Calculated properties

Formula & Symmetry & System & Method & Remark & Result \\
\hline
2H-WTe2 & - & neutral vacancy on the tungsten sublattice, 24-atom simulation cell, Te-rich chemical potentials & optB88-vdW & doubtful: it includes the strain energy of another functional's geometry & formation energy E_f 2.2 eV \\
gold antimonide AuSb & R-3m, No. 166 & (11-20) slab, d_slab = 8.2 Å & r2SCAN meta-GGA & - & average distance from each atom to its closest neighbor 2.661 Å; extent of the slab's atomic coordinates along the surface normal 6.559 Å; minimum atomic pair distance r_min 2.654 Å \\